DFT (PBEsol) run on Hf1 O4 S4 Ti1 Zr2 (C2, no. 5) (remark: doubtful) finished: CBM effective mass = 0.54 m_e
DFT (PBEsol) run on Al3In3WO12 (R3) finished: CBM effective mass = 0.34 m_e
DFT (PBEsol) run on InGa2Al3P6 (P31m) finished: CBM effective mass = 0.30 m_e
r2SCAN meta-GGA run on Ce3 O8 Zr1 (Pm3̄m, no. 221) (remark: doubtful) finished: CBM effective mass = 6.14 m_e
DFT-LDA run on Al1 Ga1 In3 N8 Sc2 Y1 (Cm, no. 8) finished: CBM effective mass = 0.40 m_e
optB88-vdW run on HfSn4S10 (C2/m), sheet, 2 layers (remark: doubtful: the k-mesh, or the interpolation on it, may be too coarse) finished: CBM effective mass = 0.81 m_e
r2SCAN meta-GGA run on Sr4MgZnN4 (Cmmm) finished: CBM effective mass = 0.27 m_e
DFT-LDA run on O5 W1 Zr1 (Cc, no. 9) finished: CBM effective mass = 1.17 m_e
DFT (PBE) run on Sn2SiGeO8 (P1) finished: CBM effective mass = 0.59 m_e
DFT (PBE) run on Cd2 Hf1 O6 Zr1 (R3, no. 146) finished: CBM effective mass = 0.35 m_e
r²SCAN+rVV10 run on Cd4 Mg4 S4 Se1 Te3 (Imm2, no. 44) finished: CBM effective mass = 0.20 m_e
DFT-LDA run on I-Cu₂WS₄, two-dimensional (2D) nanosheet, 2 layers thick finished: CBM effective mass = 0.59 m_e
DFT (PBE) run on Pb2ZrSnO6 (P4mm) finished: CBM effective mass = 0.42 m_e
DFT-LDA run on Mg1 O4 Zn3 (Pm, no. 6) finished: CBM effective mass = 0.22 m_e
PBE+D3(BJ) run on Al1 Ga3 Lu4 O12 (R3, no. 146) finished: CBM effective mass = 0.34 m_e
PBE+D3 run on In2 S1 Se1 (P3m1, no. 156), two-dimensional (2D) nanosheet, 3 layers thick finished: CBM effective mass = 0.17 m_e